1. barium rhodium bismuth nitride (Ba$_2$RhBiN) [P4/mmm, No. 123], B-on-N substitution (BN), substituted fraction x = 1/6: HSE substitution energy 2.13 eV
2. Mg$_2$PdAl intermetallic [P6$_3$/mmc, No. 194], (0001)-oriented surface, 8.6 Å slab: HSE work function φ 3.02 eV